Crystal, Symmetry, Functional, Remark, Theoretical band gap [eV]
CaFeAs2O7, "P21/c, no. 14", HSE06, -, 2.73
barium lanthanum uranium phosphide Ba3La2UP6, "C2/m, no. 12", HSE06, -, 1.07
intermetallic BaAl2Sn2, "P4/nmm, no. 129", HSE06, -, 0.00
C10H12CoN2O6S, "C2/c, no. 15", HSE06, -, 3.77
Sm(OH)2Br, "P21/m, no. 11", HSE06, 4f levels left out, 5.39
CaCuF4, I4/mcm, HSE06, -, 5.62
yttrium silver fluoride YAg2F6, "C2/m, no. 12", HSE06, -, 0.86
Mg8Sn3Ge, Pm-3m, HSE06, -, 0.37
CsLuMnSe3, Cmcm, HSE06, -, 3.06
Y(NH3)5(BH4)3, P63, HSE06, -, 6.44
potassium silver aluminum fluoride KAgAlF6, "C2, no. 5", r2SCAN, -, 0.77
YRhAu2, I-4m2, HSE06, -, 0.00